Calculations on GeMg<sub>2</sub>O<sub>4</sub> in I-42d with DFT-r2SCAN (remark: doubtful) yield a hole effective mass (harmonic mean over directions) of 3.230 mₑ.
With MACE-MPA-0 (machine-learned potential), we obtain for Ti3In5 in Cmmm a bulk modulus of 79 GPa.
Calculations on CaN<sub>2</sub>Sn in Pmmn with PET-OMat-S (machine-learned potential) yield a formation energy per atom of -0.32 eV/atom.
Calculations on Cs2LiLuI6 in Fm-3m with DFT-HSE06 yield a density of 4.681 g/cm3, an avg. NN distance r<sub>NN</sub> of 3.231 Å, a lattice parameter a of 11.97 Å and an average Lu-site bond length (6 nearest neighbors) of 2.976 Å.
With r2SCAN-L, we obtain for Al<sub>3</sub>Au<sub>3</sub>ScZr<sub>2</sub> in Amm2 (-1% biaxial strain parallel to (001)) a mean atomic volume of 18.4 Å³ per atom.
With DFT (LDA), we obtain for zinc blende GeSi in F-43m an electron effective mass of 0.26 mₑ.
Calculations on Ti3NP in I4/mcm with DFT-PBEsol yield a D(E) averaged from about 0.2 eV below to about 0.2 eV above E<sub>F</sub> of 0.692 states/eV per atom.
With DFT-HSE06, we obtain for Sr5Bi2OTe in P4/mmm (at 4.5 GPa) a calculated minimum direct band gap of 1.225 eV.
Calculations on Ca<sub>4</sub>Cu<sub>5</sub>Ga<sub>2</sub>Zn in Amm2 with DFT-HSE06 (remark: doubtful: it includes the strain energy of another functional's geometry) yield a formation energy per atom of -0.23 eV/atom.
With rev-vdW-DF2, we obtain for Bi<sub>4</sub>Se<sub>3</sub>Te<sub>3</sub> in R-3m a mean atomic volume of 31.7 Å³ per atom.
Calculations on FeGa<sub>5</sub>La in P4/mmm (constrained to the UFeGa<sub>5</sub> lattice) with DFT-HSE06 yield a D(E) averaged from about 0.2 eV below to about 0.2 eV above E<sub>F</sub> of 0.324 states/eV per atom.
Calculations on CoV<sub>2</sub> in P-3m1 with DFT-r2SCAN (remark: doubtful) yield a total magnetic moment per atom of 0.38 Bohr magnetons per atom.
With MS2, we obtain for ZrCuSiP in P4/nmm (remark: doubtful: it includes the strain energy of another functional's geometry) a formation energy per atom of -0.71 eV/atom.
Calculations on C<sub>4</sub>Mo<sub>2</sub>SiTi in P3m1 with DFT-HSE06 yield a mean atomic volume of 12.0 Å³ per atom.
With DFT-PBEsol, we obtain for BeZn3S2Se2 in R3m a mean atomic volume of 19.4 Å³ per atom.
Calculations on GaIn<sub>2</sub>S in Cmcm (-3% biaxial strain parallel to (010)) with DFT-PBEsol yield a D(E) averaged from about 0.2 eV below to about 0.2 eV above E<sub>F</sub> of 0.370 states/eV per atom and an average of the two in-plane principal stresses (tension taken as positive) of -2.094 GPa.
With DFT (LDA), we obtain for AgCdAsS4 in I-4 a calculated electronic band gap of 1.12 eV.
With DFT-r2SCAN, we obtain for Ni<sub>7</sub>Zn<sub>3</sub> in C2/m (magnetic moments reversed on every other (010) plane) (remark: doubtful: a label or description may not fit the structure that was computed) a mean atomic volume of 11.1 Å³ per atom.
Calculations on CaKNb<sub>2</sub>O<sub>6</sub> in Cmmm (sheared by +4.5% between the [010] and [001] axes) with optB86b-vdW yield a D(E) averaged from about 0.2 eV below to about 0.2 eV above E<sub>F</sub> of 0.181 states/eV per atom.
Calculations on Ag<sub>2</sub>As<sub>2</sub>BaCa in P-3m1 (uniaxial [11-20] strain of +0.75%) with BEEF-vdW (remark: doubtful: the gap is so narrow that the bands may be crossed or inverted) yield a calculated electronic band gap of 0.02 eV.
Calculations on C<sub>34</sub>H<sub>42</sub>N<sub>6</sub>NiS<sub>4</sub> in P-1 (pressure: 3 GPa) with r2SCAN+D3(BJ) yield a (V − V<sub>0</sub>)/V<sub>0</sub> of -16.38 %.
Calculations on Bi<sub>2</sub>O<sub>6</sub>PdSr in R3 with DFT-PBEsol yield a formation energy per atom of -1.35 eV/atom.
With PBEsol+DMFT, we obtain for Cu<sub>7</sub>Fe in I4/mmm a largest long-lived d-shell local moment in the paramagnetic state of 2.354 μB and a largest instantaneous d-shell moment m<sub>inst</sub> of 2.575 μB.
Calculations on BeCd<sub>5</sub>Te<sub>6</sub> in P3m1 with TASK yield a hole effective mass (harmonic mean over directions) of 0.357 mₑ.